transition-state theory on RPBE//r2SCAN+rVV10 gives the etch step (*Si)2SiF2 + HF(g) → (*Si)SiF3 + *SiH (HF breaking the Si-Si back bond; once the site has reacted with 1 F2) on Si(111) with one F on each top Si atom (A = 1.15 nm² per surface cell) (remark: r2SCAN+rVV10 missed its lab check on barriers; an adsorbed atom starts beneath the surface) a log10 of the rate per vacant site in s⁻¹ for barrier crossing from the gas phase, 1 Torr and 25 °C of -22.4, a log10 of the rate per vacant site in s⁻¹ for barrier crossing from the gas phase, 1 Torr and 250 °C of -11.7 and a log10 of the rate per vacant site in s⁻¹ for barrier crossing from the gas phase, 1 Torr and 600 °C of -5.9.